Crystal; System; Theory; Remark; Distance from the attacked B to the leaving N [Å]; Distance from the attacked B to the molecule's Br [Å]; Distance from the molecule's Br to the transferred H [Å]; Distance from the leaving N to the transferred H [Å]
a-SiBCN containing 8 at.% H (Si₂₈B₂₄N₅₄C₈H₁₀ cell); reaction B-N + HBr → B-Br + H-N of one molecule with one B-N bond, at one 1.43 Å bond picked as typical, with the attacked B bonded to 2 N and 1 C, and the leaving N to 2 B and 1 Si at angles of 107° and 120° to the bond, with the molecule beside it, before it reacts; r2SCAN+rVV10; the glass is a bond-switching model; 1.43; 5.44; 1.52; 5.15